First-principles data

formula	space group	theory	remark	result
Ir3WO8	Immm	DFT-PBEsol	-	density of states within about 0.4 eV of the Fermi energy 0.398 states/eV per atom; spin polarisation in the vicinity of the Fermi level 8.59 %; Voigt–Reuss–Hill shear modulus 87.09 GPa; modulus of elasticity (Hill average) 237.4 GPa; maximum zone-centre vibrational frequency of the computational cell 774.9 1/cm; maximum site-projected spin moment 0.327 μB
SrCaAu₂Sb₂	#8	r2SCAN+SOC	-	density of states within about 0.4 eV of the Fermi energy 0.240 states/eV per atom
CuNiO₂	#12	DFT-PBEsol	doubtful: it relaxed to a cell whose proportions differ from the given one's by over 8%	density of states within about 0.4 eV of the Fermi energy 0.499 states/eV per atom; spin polarisation in the vicinity of the Fermi level 70.20 %; maximum site-projected spin moment 0.771 μB
PtZn₂Au	#123	WC	-	density of states within about 0.4 eV of the Fermi energy 0.286 states/eV per atom
ScV₃O₄Cl₄	#42	DFT (LDA)	-	density of states within about 0.4 eV of the Fermi energy 0.622 states/eV per atom; spin polarisation in the vicinity of the Fermi level 99.98 %; maximum site-projected spin moment 2.117 μB
IrGeSe₄	#2	rVV10	-	density of states within about 0.4 eV of the Fermi energy 0.635 states/eV per atom; maximum zone-centre vibrational frequency of the computational cell 208.4 1/cm
TaCr₂S₆	#12	DFT-PBEsol	-	density of states within about 0.4 eV of the Fermi energy 0.488 states/eV per atom; spin polarisation in the vicinity of the Fermi level 70.46 %; maximum site-projected spin moment 2.924 μB
MoWRh₄Cu₂	#65	rVV10	-	density of states within about 0.4 eV of the Fermi energy 0.571 states/eV per atom
HfTiSnPtSe₈	#10	r2SCAN+D3(BJ)	-	density of states within about 0.4 eV of the Fermi energy 0.250 states/eV per atom; maximum zone-centre vibrational frequency of the computational cell 291.2 1/cm
PtCuNi2	P4/mmm	hybrid DFT (HSE06)	-	density of states within about 0.4 eV of the Fermi energy 0.356 states/eV per atom; spin polarisation in the vicinity of the Fermi level -35.40 %; maximum site-projected spin moment 0.983 μB; mixing energy relative to PtNi₃ and PtCu₃ in the Pm3̄m structure 27.68 meV/atom
Co₂AlRu₃Cu₂	#107	DFT (r2SCAN)	-	density of states within about 0.4 eV of the Fermi energy 0.860 states/eV per atom; spin polarisation in the vicinity of the Fermi level -15.88 %; maximum zone-centre vibrational frequency of the computational cell 324.7 1/cm; maximum site-projected spin moment 1.735 μB
Ti₃Fe₃Ir₃In₂Ga	#44	DFT-PBEsol	-	density of states within about 0.4 eV of the Fermi energy 0.439 states/eV per atom; Voigt–Reuss–Hill shear modulus 98.48 GPa; modulus of elasticity (Hill average) 256.9 GPa; maximum zone-centre vibrational frequency of the computational cell 284.6 1/cm; mixing energy relative to TiFeIrGa and TiFeIrIn in the F4̄3m structure 6.144 meV/atom; νH 0.304